{"formula": "W_Ni substitutional defect at the Σ5 (210)[001] symmetric tilt GB in NiSi₂ (fluorite)", "case": "solute on the most highly compressed Ni site, 1.30 nm² of boundary per solute atom", "xc": "r2SCAN meta-GGA", "remark": "not checked against measurements", "solute segregation energy, referenced to a substitutional site in bulk NiSi₂ (negative values favour segregation) [eV]": 0.69}
{"formula": "Cl substituting for Ni at the coincidence interface of Si-terminated NiSi2(111) with O-terminated α-quartz SiO2(0001)", "case": "solute coverage 1 atom per 0.88 nm², 7:4 coincidence cell, 19.1° rotation, SiO₂ strained 2.4% and 2.4%", "xc": "RPBE", "remark": "not checked against measurements; an idealized interface, with no sites tried inside the SiO2; the partner has distorted; the solute relaxes over 1 Å off that site", "segregation energy at the most stable site, relative to a substitutional site in bulk NiSi₂ (negative = favorable segregation) [eV]": -5.06}